TlGaF6 [R-3]; r2SCAN; E_f: -2.4 eV/atom
CdTl4P4S [R3m]; PET-OMAD-S (machine-learned potential); E_f: 0.1 eV/atom
YZrAg2 [Amm2]; r2SCAN; E_f: -0.1 eV/atom
Mg4CuSi [I422]; N12; E_f: -0.1 eV/atom
TiRuRh2 [P4/mmm]; r2SCAN; E_f: -0.5 eV/atom
InSn3C3N [Pm]; r2SCAN; E_f: 0.5 eV/atom
ordered LiNbSe1.5S0.5 [P3m1]; RPA@r2SCAN; E_f: -1.3 eV/atom
BaCaIrAgN [Imma]; MACE-MPA-0 (machine-learned potential); E_f: -0.4 eV/atom